Simulation summary

- reconstructed amorphous Si3N4 containing F and NH, after uptake of 6.9 HF per nm², removal of one surface atom as NH3(g), simulation cell with a 1.16 nm² cross-section parallel to the surface: r2SCAN+rVV10 (remark: not checked against measurements; a rebuilt layer, which a real surface needn't reach; an upper bound; one patch of a glass that a learned potential made) energy of removal at the most favourable site found, using surface ligands where any are needed 0.49 eV
- InGaZnO4 (amorphous, low density, 5.24 g/cm³), O atom (bonded to 1 In and 2 Ga; 2.93 Å from the defect) at an O vacancy with one H 2.5 Å away (charge -1; as H on metal; the missing O was bonded to 1 In and 2 Zn; the metals nearest to the vacant site are Zn at 1.2 Å, In at 1.9 Å, Zn at 2.8 Å, Ga at 3.1 Å and Ga at 3.4 Å): r2SCAN (remark: such values missed their lab check; a learned potential made the glass; metals trap two of the electrons, and in HSE06 such forms are almost never as stable as charge +1) ¹⁷O quadrupolar coupling constant C_Q 4.70 MHz, η (EFG) 0.38
- (41-51) twin grain boundary in WC-structured TaN: r2SCAN + Landauer transport (remark: this method missed its lab check on pure metals' clean boundaries; a lower structure may exist; sensitive to the cell, as the crystal has few channels) area-normalized resistance 136 fΩ m², average electron reflection coefficient 82.5 %, Landauer conductance per unit area 0.006042 ×10¹⁵ S/m²
- amorphous In-Ga-Zn-O (In:Ga:Zn = 2:3:1), O atom (neighbours Ga at 1.93 Å (which has 4 O), In at 2.16 Å (6 O), In at 2.18 Å (5 O), In at 2.41 Å (6 O)), pristine structure from quench run 2, 1 eV line broadening, absolute energy scale set by the measured peak of ZnO: r2SCAN with a full core hole (remark: such values missed their lab check; a learned potential made the glass) oxygen K-edge photoabsorption onset (defined by σ reaching 0.25 Mb) 531.84 eV, O K-edge XAS centroid (528–548 eV) 538.62 eV, photon energy of the 1st of 2 absorption maxima at the oxygen K edge 533.6 eV, energy of the 2nd of 2 maxima in the oxygen K-edge X-ray absorption spectrum 538.3 eV
- gaseous Si(OH)3(OEt), name: ethoxytrihydroxysilane: G0W0@ωB97X-D3(BJ)//ωB97X-D3(BJ) binding energy of occupied level 7, counted from the highest, with levels of like energy grouped 13.7 eV, binding energy of occupied level 8, counted from the highest, with levels of like energy grouped 14.0 eV, binding energy of occupied level 9, counted from the highest, with levels of like energy grouped 14.2 eV, binding energy of occupied level 10, counted from the highest, with levels of like energy grouped 15.1 eV, binding energy of occupied level 11, counted from the highest, with levels of like energy grouped 16.2 eV, binding energy of occupied level 12, counted from the highest, with levels of like energy grouped 16.7 eV
- single Sc impurity in hydrogenated a-SiC with 42% H, q = +3, midgap Fermi level, mean over the most stable site in each supercell: HSE06 on r2SCAN geometries (remark: not checked against measurements; the glass is a bond-switching model; charge or spin leaves the guest in some cells; the glass settled further in some cells) insertion energy relative to an isolated Sc atom 0.61 eV
- intermediate formed during Sn–O scission of the SnO model cluster Sn(OH)-OSnOH by aqueous H3PO4, 3 further explicit waters, etchant at 1 mol/L, a path on which the metal first binds the new group; at this point: with the bond whole and a new group other than water on the metal: B3LYP-D4/C-PCM Sn–O distance to the leaving group 2.209 Å
- HfO2:Y,V (6.25 and 6.25 cat%, respectively) in the monoclinic P21/c phase, fully relaxed Hf28Y2V2O64 supercell, one special quasi-random structure: LDA tr(ε^S)/3 (static, relative) 23.7, smallest principal value of ε_r^S (static) 15.4, second-largest principal static permittivity at constant strain 22.3, greatest principal value of the static relative permittivity tensor at zero strain change 33.4
- zinc monoselenide (space group F-43m, cubic), Se vacancy at the Se core of the 30° Shockley partial, dislocation with b = 1/6⟨112⟩ and u = ⟨110⟩ on the (111) slip plane, lowest-energy core found, one defect per 16.0 Å of dislocation: HSE06 on r2SCAN geometries (remark: not checked against measurements) ground-state charge of the core-segregated defect with E_F at the middle of the band gap 2 e, lowest-formation-energy charge state in the bulk crystal, E_F at midgap 2 e, (+2/0) transition level above the bulk valence band maximum for the defect in bulk material 1.40 eV
- N2H4* → NH2NH* + H* on Ru(0001) precovered with 5.9 CH3/nm², 1.02 nm² of surface per periodic cell: harmonic transition-state theory on optB88-vdW//rev-vdW-DF2 (remark: the same calculation in rev-vdW-DF2 missed its lab check on clean surfaces' barriers) decadic logarithm of the forward rate coefficient in s⁻¹ at 200 °C 6.7, decadic logarithm of the forward rate coefficient in s⁻¹ at 300 °C 7.9, decadic logarithm of the forward rate coefficient in s⁻¹ at 400 °C 8.7, log10 of the reverse rate constant in s⁻¹ at 300 °C, per site at unit coverages 1.2
- α-cristobalite SiO2(101) with 4.9 single silanols per nm², reaction O-WCl4* + H2O + H2O → O-WCl3(OH)* + HCl + H2O (co-reactant's ligand exchange; following O-H* + WCl5 → O-WCl4* + HCl; the grafted W is bonded to one O and one OH of the surface), 1.63 nm² cell: rev-vdW-DF2//r2SCAN+rVV10 (remark: not checked against measurements) E_ads of both co-adsorbed molecules before reaction (negative if bound) -1.96 eV, ΔE_rxn from the separated reactants to the separated products 0.12 eV, reaction energy ΔE, separated reactants → separated products, at the most favorable site found -0.09 eV, energy of the adsorbed products relative to the separated reactants, before desorption -0.70 eV, total desorption energy of the two gaseous products 0.81 eV
- a free-standing (111) film of 6 cation layers cut from monoclinic (P21/c) ZrO2, bare, doped with 2 N for O and 1 O vacancy per 49 Å² cell, dopants in the second cation layer: PBEsol on r2SCAN+rVV10 geometries (remark: not checked against measurements; includes a lasting rearrangement of the host; includes a move of the O vacancy to the surface) reaction energy for N doping by NH3 with H2O given off 2.538 eV per N, change in vacuum-level offset upon doping (face nearer the dopants minus far face) -0.62 eV
- gallium mononitride, calcium-indium pair (Ca_Ga–In_Ga), defect charge 0, electron spin 1/2, point symmetry ~C1: DD-PBE0 on HSE06 geometries total calcium spin population 0.04 electrons, total gallium spin population -0.02 electrons, total indium spin population 0.00 electrons, total nitrogen spin population 0.98 electrons
- AlCl3 on Al/Rh-terminated RhAl(110) at an initial Al adatom coverage of 15.8 × 10¹⁴ cm⁻², 1.01 nm² of surface per periodic cell: RPBE//rev-vdW-DF2 (remark: the same calculation in rev-vdW-DF2 missed its lab check on clean surfaces; the surface itself rearranges) energy of adsorption (negative = exothermic) -1.11 eV
- indium monophosphide (space group F-43m, cubic), ordered alloy with N on 1 of 8 P sites, electrically neutral F-43m cell of In8P7N, tensile test along [111], fully relaxed apart from the imposed strain: r2SCAN (remark: not checked against measurements; the functionals may not fail in the same way; earlier instabilities weren't tested; the crystal gives way abruptly) ideal tensile strength σ_ideal at the first Cauchy stress maximum 10.0 GPa, engineering strain at the peak of the tensile stress–strain curve 10 %
- a-SiO2/a-InGaZnO4 stack, O atom (bonded to 2 Ga at 1.82 to 1.88 Å and 1 Zn at 1.94 Å; 2.8 Å from the defect's centre; 5.6 Å into the amorphous InGaZnO4 from the interface) at an O vacancy with added F (charge +1; 6.4 Å into the amorphous InGaZnO4 from the interface) in a stack: PBEsol ΔSCF on HSE06 geometries (remark: atoms' shifts narrowly missed their lab check; one small model of the interface) core-level shift (CLS) of O 1s from its mean binding energy inside the pristine (defect-free) amorphous InGaZnO4 0.91 eV, O 1s initial-state shift with respect to the average binding energy in the interior of the amorphous InGaZnO4 without the defect 0.64 eV, core-hole screening part of the oxygen 1s XPS peak shift from the mean position inside the defect-free amorphous InGaZnO4 layer 0.27 eV
- gaseous SnF(hmds)⁺, doublet, cation of: (bis(trimethylsilyl)amido)fluorotin: ωB97X-D3(BJ) Sn–F distance 1.930 Å, Sn–N distance 2.197 Å, ∠F–Sn–N 85 °
- h-boron nitride (space group P6_3/mmc, hexagonal), beryllium-nitrogen pair (Be_B–N_B), at the measured lattice, charge 0, spin 1/2, about Cs symmetry, nucleus: N with 3 B at 1.43 to 1.44 Å, 2.89 Å from the atom with the most spin: r2SCAN on HSE06 geometries (remark: in a test radical the isotropic part was over 25% off the all-electron value) ¹⁴N isotropic hyperfine coupling constant 2.04 MHz, dipolar hyperfine coupling T of ¹⁴N (A∥ = A_iso + 2T) 1.71 MHz
- β-gallia (space group C2/m, monoclinic), molybdenum incorporated on the gallium sublattice (Mo_Ga), Ga sublattice position coordinated by 6 O atoms, mean separation 2.00 Å, total spin magnetization 1 μB (charge state +2), 2 μB (charge state +1): HSE06 double donor level (+1/+2) above E_v 2.07 eV, double donor level (+1/+2) below E_c 2.14 eV
- gas-phase dissociative electron attachment e⁻ + Se(NEt2)(OH) → Se(NEt2) + OH⁻: ωB97M-V//ωB97X-D3(BJ) (remark: not checked against measurements) 0 K thermochemical limit for the reaction 0.85 eV
- the reaction Al(CH3)ClF* → AlClF* + CH3* on Al-terminated D023-ZrAl3(110): harmonic transition-state theory on optB88-vdW//rev-vdW-DF2 (remark: the same calculation in rev-vdW-DF2 missed its lab check on barriers) decadic logarithm of the forward rate coefficient in s⁻¹ at 200 °C 8.3, decadic logarithm of the forward rate coefficient in s⁻¹ at 300 °C 9.0, decadic logarithm of the forward rate coefficient in s⁻¹ at 400 °C 9.5, log10 of the reverse rate constant in s⁻¹ at 300 °C, per site at unit coverages 12.1, log10 of the probability of reaction per surface impingement from the gas at 300 °C 0.0
- adsorbed IrF6 on Ir(211) with preadsorbed CO at 7.3 per nm², 1.09 nm² of surface per periodic cell: rev-vdW-DF2 (remark: the layer has a lower arrangement that the search missed) net adsorbate charge (Bader partitioning of the electron density) -1.19 e, adsorbate-induced work function change 0.89 eV, highest harmonic vibrational frequency of the adsorbate 632 cm^-1
- H-covered InN(0001), reaction AlCl3(g) + H* → AlCl2* + HCl(g) (exchange with a surface group; the molecule's Cl atom bonds to the surface group's H atom, and the rest of the molecule stays on the surface) at a surface In atom, H on three top atoms in four, 1.30 nm² cell: transition-state theory on r2SCAN+rVV10 (remark: not checked against measurements) log rate (base 10, s⁻¹ per free site) with the gas at 1 Torr as the initial state, at 550 °C 0.9, log rate (base 10, s⁻¹ per free site) with the gas at 1 Torr as the initial state, at 700 °C 1.0, log10 k_ads→TS (k in s⁻¹) at 400 °C 0.3, log10 k_ads→TS (k in s⁻¹) at 550 °C 2.6, log10 k_ads→TS (k in s⁻¹) at 700 °C 4.2
- the product complex of the gas-phase ligand exchange PtCl2(CO)2 + In(CH3)3 → Pt(CH3)Cl(CO)2 + In(CH3)2Cl, singlet: ωB97X-D3(BJ) interatomic distance R(Pt-Cl) for the bond cleaved during the reaction 3.29 Å, bond order (Mayer) of the Pt–Cl bond broken on going from reactants to products 0.12, interatomic distance R(In-C) for the bond cleaved during the reaction 4.16 Å, bond order (Mayer) of the In–C bond broken on going from reactants to products 0.00, Pt–C separation for the bond created by the reaction 2.07 Å, bond order (Mayer) of the Pt–C bond formed on going from reactants to products 0.91
- MgZnSe2 (space group P-4m2), Ge on Zn's site, an ordered alloy: G0W0 from r2SCAN + r2SCAN+rVV10 relaxation energies (remark: the host's gap may be too narrow; not converged with the cell's size; not checked against measurements) double donor level (+1/+2) above E_v 1.52 eV, donor level (0/+1) above E_v 1.75 eV
- Ru2Al3 (space group I4/mmm), Mo migration by the vacancy mechanism, on Ru's site, paired with a vacancy of Ru: RPBE on r2SCAN geometries (remark: not checked against measurements; an upper bound; activation energies built on it missed their lab check) in-plane migration barrier, (001) plane 2.97 eV, upper bound on the 3D migration barrier 6.96 eV, E_saddle,max (solute hops) − E_min (solute–vacancy pair) 2.38 eV
- borophosphosilicate glass with three B and two P to 14 Si (modelled as Si28B6P4O75), reaction B-O + CH3OH → B-OCH3 + H-O of one molecule with one B-O bond, at one 1.36 Å bond picked as typical, with the attacked B bonded to 3 O, and the leaving O to 1 B and 1 Si at an angle of 124° to the bond: r2SCAN+rVV10 (remark: not checked against measurements; the glass is a bond-switching model) energy of the pre-reaction complex relative to the gas-phase molecule and the bare glass -0.67 eV
- 2×1-reconstructed Ge(100) slab with both atoms of every dimer singly H-terminated, Mg atom (in C5H5Mg; bonded to 5 C, and to Ge of the surface) of the adsorbed product of the step Ge-H* + MgCp2 → Ge-Mg(C5H5)* + CpH, 0.78 nm⁻² coverage: PBEsol ΔSCF on r2SCAN+rVV10 geometries (remark: its lab check passed, but had no case like this; its calibration, in a metal, may not carry over; the product may have lower forms) Mg 2p3/2 core ionization energy (relative to the vacuum level of the surface with no adsorbate, calibrated using one experimental peak) 55.18 eV
- reaction MoO2Cl* → MoOCl* + O* on Si-terminated Mo3Si(110) precovered with 8.9 O per nm², 1.35 nm² of surface per periodic cell: RPBE//rev-vdW-DF2 (remark: the layer has a lower arrangement that the search missed; the barrier may be far too high, as the path may not begin at the reactant's lowest pose; the surface itself rearranges; the layer rearranges into a higher form than its reference, and a lower one may exist; the clean surface was searched harder than the layer) ΔΔE_TS (covered − clean, each vs. gas phase) 0.03 eV
- HfF4(-111), reaction Hf(acac)* + F* + Sn(acac)2(g) → Hf(acac)2* + SnF(acac)(g) at a top Hf atom (originally bonded to 6 F), 1.78 nm² cell: rev-vdW-DF2//r2SCAN+rVV10 (remark: not checked against measurements) ligand-uptake reaction energy -0.57 eV
- HCOOH* → HCO* + OH* on Rh(211) precovered with 5.6 Cl atoms/nm², 1.07 nm² of surface per periodic cell: rev-vdW-DF2 (remark: the barrier may be too high, as the path starts above the reactants' lowest state; the layer rearranges into a higher form than its reference, and a lower one may exist) C-O bond length in the transition state (breaking bond) 2.09 Å, transition-state imaginary-mode wavenumber with immobile slab atoms, sign dropped 205 cm^-1, net Bader charge on the adsorbate in the activated complex -0.50 e, change in forward activation energy on including zero-point energy -0.08 eV
- reaction Fe(CO)3(PF3)(g) + e⁻ → Fe(CO)2(PF3)⁻(g) + CO(g): ωB97M-V//ωB97X-D3(BJ) (remark: not checked against measurements; the double hybrid and the other functionals disagree; a ground state's spin is unsure) 0 K thermochemical limit for the reaction -0.25 eV